{"compound": "RuIr", "space_group": "P-3m1", "system": "-3% biaxial strain in the (0001) plane, other dimensions held", "method": "SCAN", "average Fermi velocity [10⁵ m/s]": 5.977, "elastic strain energy [meV/atom]": 76.87, "average of the two in-plane principal stresses (tension taken as positive) [GPa]": -33.43}